Simulation summary

Task: estimate the r2SCAN+rVV10 result for IrSc2SbI2 (space group #156) (spin-paired calculation).
Answer: calculated minimum direct band gap 0.77 eV

Task: estimate the HSE06 result for ZnTiN2 (zinc titanium nitride) (space group #4).
Answer: calculated minimum direct band gap 2.63 eV